DFT results

Q: What does r²SCAN+rVV10 give for the reaction O-AlEt2* + H2O → O-AlEt(OH)* + C2H6 (co-reactant's ligand exchange; following O-H* + AlEt3 → O-AlEt2* + C2H6; the grafted Al is bonded to one O and one OH of the surface) on hydroxylated hexagonal La$_{2}$O$_{3}$(0001) at a coverage of 10.0 OH per nm² (1.20 nm² surface cell)?
A: The bond distance of the new Al-O bond in the product state is 1.75 Å and the bond distance of the new H-O bond in the product state is 0.97 Å.

Q: What does r²SCAN+rVV10 give for the reaction O-H* + AlMe2(OiPr) → O-AlMe(OiPr)* + CH4 (first ligand exchange) on (OH + H)/Si(100)-(2×1) at one pair per dimer with all OH along the same edge of the row (1.18 nm² supercell)?
A: The final-state Al–O bond length (new bond) is 1.69 Å.